Calculated properties

Calculations on tetragonal diplatinum silicide ((110) in-plane biaxial strain of +0.8%) with PET-MAD-S 1.6 (machine-learned potential) yield a lowest optical phonon frequency at Γ (imaginary shown as negative) of 145.8 cm^-1.

With Tersoff (force field), we obtain for CSi3 (space group No. 115) (6 GPa) a lowest optical phonon frequency at Γ (imaginary shown as negative) of 331.2 cm^-1.